Simulation summary

HSE06-D3(BJ)//r2SCAN+rVV10 gives the reaction SiH4(g) + Cl* → SiH3* + HCl(g) (exchange with a surface group; the two bonds swap partners) at a surface Ge atom next to Si on chlorine-terminated Si(001)-2×1 surface (2.36 nm² supercell) (remark: not checked against measurements; includes a rearrangement after desorption; other bonds change too) an energy cost of desorbing the gaseous product from the surface of -0.11 eV.
HSE06-D3(BJ)//r2SCAN+rVV10 with a ωB97M-V cluster correction gives the etch step (*O)3ZrF + HF(g) + H2O(g) → (*O)2ZrF2···*OH + H2O(g) (HF adding across the Zr-O back bond, with H2O as the proton's relay; Zr in place of the reacting Si atom) on (101) surface of α-cristobalite SiO2 with a single-silanol density of 4.9 nm⁻² (cell area 1.63 nm²) (remark: not checked against measurements; a better way to the gas may need less) an energy required to desorb the volatile reaction product of 0.79 eV.
HSE06-D3(BJ)//r2SCAN+rVV10 predicts that the reaction AsH3(g) + Cl* → AsH2* + HCl(g) (exchange with a surface group; the two bonds swap partners) at a surface Si atom on Cl:Si(001)-2×1 (cell area 2.36 nm²) (remark: not checked against measurements; includes a rearrangement after desorption) has a ΔE for desorption of the volatile product of -0.18 eV.
ωB97M-V//r2SCAN+rVV10 gives the etch step *OH + *OH → *O + H2O(g) (H2O forming from OH and a neighbouring OH; once the site has reacted with 2 HF) on bare α-Al2O3(0001) (1.37 nm² cell) (remark: not checked against measurements; a better way to the gas may need less) a desorption energy of the gaseous reaction product of 1.36 eV.
RPBE//r2SCAN+rVV10 gives the reaction O-H* + Hf(NMe2)4 → O-Hf(NMe2)3* + HNMe2 (first ligand exchange) on hydroxylated m-HfO2(-111), OH_t = 2.3 nm⁻² and OH_br = 2.3 nm⁻² (t = terminal, br = bridging) (1.31 nm² supercell) (remark: not checked against measurements; includes a rearrangement after desorption) an energy cost of desorbing the gaseous product from the surface of -1.37 eV.
r2SCAN+rVV10 gives the etch step (*N)2SiF2 + HF(g) + NH3(g) → (*N)SiF3 + *NH + NH3(g) (HF breaking the Si-N back bond, with NH3 as the proton's relay; once the site has reacted with 1 HF) on amorphous Si3N4 with 4.3 F and 4.3 NH per nm² (at the Si that starts bonded to F at 1.58, F at 1.58, N at 1.72 and N at 1.74 Å, whose 1.72 Å bond breaks, 1.16 nm² cell) (remark: not checked against measurements; a better way to the gas may need less; its edge-sharing tetrahedra may be unusually reactive; one patch of a glass that a learned potential made; one site of one small amorphous model; the surface is metastable, as it has a lower form) an energy required to desorb the volatile reaction product of 0.44 eV.
r2SCAN+rVV10 gives the etch step *MoF3 + *F → MoF4(g) (the Mo is an adatom, and takes F from the terrace) on Mo(110) with 0.9 F/nm² on the terrace (1.12 nm² supercell) (remark: not checked against measurements; a structure isn't fully relaxed; the open-shell product is less sure) an E_des of the product from its lowest-energy adsorbed state found of 4.53 eV.
r2SCAN+rVV10 gives the reaction O-H* + SiH3(NiPr2) → O-SiH3* + HNiPr2 (first ligand exchange) on 2×1-reconstructed Ge(100) with OH and H sharing each dimer and no alternation of the OH side along the row (1.28 nm² supercell) (remark: not checked against measurements; includes a rearrangement after desorption; the by-product is still bonded) an energy cost of desorbing the gaseous product from the surface of -0.10 eV.
rev-vdW-DF2//r2SCAN+rVV10 predicts that the etch step *RuF3 + *F → RuF4(g) (the Ru is an adatom, and takes F from the terrace) on Ru(0001) with 4.0 F per nm² on its terrace (1.01 nm² cell) (remark: not checked against measurements; a structure isn't fully relaxed; the open-shell product is less sure) has a desorption energy of the gaseous reaction product of 3.86 eV and an E_des of the product from its lowest-energy adsorbed state found of 3.94 eV.